DFT results

Calculations on an antiparallel bilayer of HfS2 in AbC AcB stacking (sites lettered from the bottom, anions in capitals, in an applied vertical field D/ε0, positive upward, atoms held fixed, steps are vacuum above minus below, without the applied field's own drop) with rev-vdW-DF2 (remark: not checked against measurements) yield a step in electrostatic potential at an applied E-field of 2 V nm⁻¹ of 1952.8 mV. Calculations on the gas-phase ion-pair formation e⁻ + Ru(allyl)Cl(CO)2 → Ru(allyl)(CO)2⁺ + Cl⁻ + e⁻ with PBE0-D3(BJ)//ωB97X-D3(BJ) (remark: not checked against measurements) yield a reaction threshold energy from thermochemistry at 0 K of 6.82 eV. With r2SCAN-D4//ωB97X-D3(BJ), we obtain for dissociative electron attachment to gas-phase GeCl₃(OAc) yielding Cl⁻ and GeCl₂(OAc) (remark: not checked against measurements) a reaction threshold energy from thermochemistry at 0 K of 0.09 eV. With r2SCAN meta-GGA, we obtain for polar orthorhombic (Pca21) HfO2 with Be on 3.12% of the cation sites and compensating vacancies on 1.56% of the O sites ((111) film at +2% biaxial strain, one quasi-random Hf31BeO63 cell, single domain, axis 1 the long one and 3 along the polarization as counted from fluorite) (remark: not checked against measurements) an elastic stiffness constant C11 of 255 GPa, an elastic stiffness constant C22 of 368 GPa, an elastic stiffness constant C33 of 368 GPa, an elastic stiffness constant C23 of 107 GPa, an elastic stiffness constant C13 of 63 GPa and an elastic stiffness constant C12 of 90 GPa. With r2SCAN meta-GGA, we obtain for a Ga atom (bonded to 4 O at 1.80 to 1.90 Å) in amorphous In-Ga-Zn-O (In:Ga:Zn = 1:3:6) (undefected host, quenched structure no. 4) (remark: such values missed their lab check; a learned potential made the glass) a quadrupole interaction constant C_Q of the ⁷¹Ga nucleus of -14.0 MHz and an electric field gradient asymmetry parameter of 0.61. Calculations on the reaction [C4H9S]* + Ru(cymene)(chd) → [C4H9S]Ru(cymene)* + chd (Ru(cymene)(chd) = (1,3-cyclohexadiene)(p-cymene)ruthenium) at a full inhibitor layer of butanethiol (bound by BuSH → C4H9S* + ½ H2; 5.7 per nm²), less one molecule per cell, on bare Ru(0001) (1.57 nm² cell, gas at 10 Pa) with transition-state theory on rev-vdW-DF2//r2SCAN+rVV10 (remark: not checked against measurements; from a constrained structure, not a true saddle; its electronic state is in doubt; with estimated vibrations) yield a log k (base 10, k in s⁻¹) for the surface reaction from the adsorbed state at 250 °C of -36.1. Calculations on an adsorbed H atom on the Si-terminated PtSi(011) surface (axes b < a < c) with optB88-vdW//rev-vdW-DF2 (remark: the same calculation in rev-vdW-DF2 missed its lab check) yield a formation energy relative to H₂(g) of -0.64 eV. Calculations on an isolated Ca atom on suspended single-layer h-BN with a V_B defect whose 3 nearest-neighbour atoms are replaced by O with HSE06+rVV10 on r2SCAN+rVV10 geometries (remark: the same calculation in r2SCAN+rVV10 missed its lab check) yield an adsorption energy at the most stable site, relative to the isolated atom (positive = bound) of 0.61 eV, an energy of the transition state for crossing the sheet, with the free atom as zero of 2.35 eV, a lowest-energy-site energy with respect to an adatom on the pristine monolayer of -0.39 eV and a ΔETS for passing through the sheet (ref. adatom on pristine sheet) of 2.57 eV. With r2SCAN + spin-orbit coupling, we obtain for tetragonal Hg₃Ca₅ in #140 (r2SCAN lattice parameters and atomic positions) a product of bulk resistivity and electron mean free path for current along a, with constant mean free path of 33.1 ×10⁻¹⁶ Ω m², a resistivity–mean free path product for transport along c, constant-λ approximation of 29.2 ×10⁻¹⁶ Ω m² and a ρλ product (constant mean free path, from the direction-averaged conductivity) of 31.7 ×10⁻¹⁶ Ω m². Calculations on the reaction SiHBr* → SiH* + Br* on W(110) with RPBE//rev-vdW-DF2 yield an activation barrier relative to the adsorbed reactant of 0.56 eV. With PBE0-D3(BJ)//ωB97X-D3(BJ), we obtain for the gas-phase dissociation Mo(NtBu)Me → MoMe + NtBu (remark: not checked against measurements) a 0 K bond dissociation energy of 4.01 eV. With HSE06 hybrid DFT, we obtain for a single H trapped at an O vacancy in amorphous In–Ga–O with an In:Ga cation ratio of 1:2 (mean over 4 sites with 3 Ga around the site, Fermi level at the conduction band minimum, against ½O2 and ½H2) (remark: a learned potential made the glass; not checked against measurements) a charged-state formation energy (q = +1) of 3.25 eV. Calculations on a 3-layer stack of GaS in AbbA BccB AbbA stacking (anion positions in capital letters, lowest atomic plane first) with optB86b-vdW (remark: not checked against measurements) yield an interlayer spacing between layers 1 and 2 from the bottom (nearest atomic planes) of 3.126 Å and an interlayer spacing between layers 2 and 3 from the bottom (nearest atomic planes) of 3.126 Å. Calculations on the reaction 1/2 H2(g) → H(surface) on MoS₂ nanosheet one layer thick, carrying 8.6 H adatoms per square nanometre (A = 1.40 nm² per surface cell) with r2SCAN+rVV10 (remark: not checked against measurements; a rebuilt layer, which a real surface needn't reach) yield an average reaction energy from zero to this coverage of 0.90 eV and a mean reaction energy between 5.7 nm⁻² and this coverage of 0.03 eV. With r2SCAN+rVV10, we obtain for the etch step (*Si)2GeF2 + HF(g) → (*Si)GeF3 + *SiH (HF breaking the Ge-Si back bond; once the site has reacted with 1 HF) on (100)-(2×1) Si₀.₅Ge₀.₅ with one H on each dimer atom (initial Ge site coordination: 2 F at 1.74/1.76 Å + 2 Si at 2.39/2.39 Å, A_cell = 1.22 nm²) (remark: one random arrangement of the alloy) a Ge-F distance of the newly formed bond in the product of 1.72 Å and a Si-H distance of the newly formed bond in the product of 1.49 Å. With HSE06 (relaxed in HSE06), we obtain for fluorine incorporated in place of oxygen in an amorphous In-Zn-O network (In-to-Zn ratio of 1 to 3) (O site with bond lengths of 1.92, 2.15 Å (O–Zn) and 2.17, 2.43 Å (O–In) before defect formation, εF at the CBM, μ = ½E(F₂) and ½E(O₂)) (remark: a learned potential made the glass; not checked against measurements; one site in one model) a charged-state formation energy (q = +1) of -1.24 eV.